{"compound": "Pb₃Ti₂SnO₉", "space_group": "P4mm", "system": "+1.5% biaxial strain in the (001) plane, other dimensions held", "method": "HSE06", "calculated band gap [eV]": 2.9}
{"compound": "perovskite cesium cadmium fluoride", "method": "PBE", "calculated band gap [eV]": 3.2}
{"compound": "TaNbVN₃", "space_group": "P3m1", "system": "+2% uniaxial strain along [1-100], other dimensions held", "method": "LDA", "calculated band gap [eV]": 0.0}
{"compound": "Nb₂MoRu₉", "space_group": "P4/mmm", "system": "at 2 GPa", "method": "PBE", "calculated band gap [eV]": 0.0}
{"compound": "Cd₃Zn₃S₅Se", "space_group": "P3m1", "system": "+3% uniaxial strain along [11-20], other dimensions held", "method": "HSE06@PBE", "calculated band gap [eV]": 2.1}
{"compound": "anatase-type tin dioxide", "method": "PBE", "calculated band gap [eV]": 0.8, "expt.": "SnO2 (tetragonal): band gap 3.6 eV (bulk value)"}
{"compound": "Ti2N2O", "space_group": "Cmc21", "system": "+1% uniaxial strain along [100]", "method": "PBE", "calculated band gap [eV]": 2.0}
{"compound": "2H delafossite copper gallium oxide", "method": "GW (G₀W₀@PBEsol)", "calculated band gap [eV]": 2.3, "expt.": "CuGaO2 (phase not stated): optical gap 3.6 eV (direct absorption edge, at F and L points)"}
{"compound": "InGaO₃", "space_group": "R32", "system": "+2.4% biaxial strain in the (0001) plane, other dimensions held", "method": "LDA", "calculated band gap [eV]": 0.9, "expt.": "unstrained InGaO3 (β-Ga2O3 type, C2/m): band gap 3.3 eV (approximate)"}
{"compound": "Cu2GaAlSe4", "space_group": "I-4", "method": "HSEsol", "calculated band gap [eV]": 1.7, "expt.": "CuAl0.5Ga0.5Se2 (alloy): band gap 2.21 eV (single crystal, 10 K, from A exciton series, wavelength-modulated reflectivity)"}
{"compound": "BaAl₂HfO₆", "space_group": "R32", "method": "RPBE", "calculated band gap [eV]": 3.2}
{"compound": "ScAlO₃ (scandium aluminate)", "space_group": "Cm", "method": "HSE03", "calculated band gap [eV]": 4.6}